B2GP-PLYP-D3(BJ)//ωB97X-D3(BJ) gives the gas-phase dissociation Si(nPr)F3 → Si(nPr)F2 + F (remark: not checked against measurements) a bond dissociation energy at 0 K of 6.99 eV.
LAK on r2SCAN geometries gives an In atom (neighbours O at 2.07, 2.09, 2.14, 2.24 and 2.28 Å; nearest metal In at 3.23 Å; 2.23 Å from the defect) at an O vacancy holding one H (charge 0; as H on metal; the missing O was bonded to 1 In, 1 Ga and 2 Zn; nearest metals In at 1.7 Å, In at 2.2 Å, In at 2.3 Å, Zn at 2.9 Å and Ga at 3.4 Å) in In-Ga-Zn oxide (amorphous, 4:2:3 metal atomic ratio) (remark: a learned potential made the glass; this form is never the stable one in HSE06) a net s spin on the atom (in its PAW sphere) of 0.000 electrons, a net p spin on the atom (in its PAW sphere) of 0.004 electrons and a net d spin on the atom (in its PAW sphere) of 0.007 electrons.